With LDA, we obtain for Co2Si [Fm-3m] (remark: without LO-TO splitting) a highest-frequency Γ mode without LO–TO splitting of 450 cm⁻¹. With HISS, we obtain for tetragonal In3HgBa [I-4m2] (remark: without LO-TO splitting) a highest-frequency Γ mode without LO–TO splitting of 159 cm⁻¹. Calculations on NaAgPtH6 [P312] with TASK yield an electron effective mass m* of 0.60 m₀. Calculations on tetragonal KSbTe2 [P4mm] with PET-OMat-S+D3(BJ) (machine-learned potential) yield a volume of 38 A^3/atom.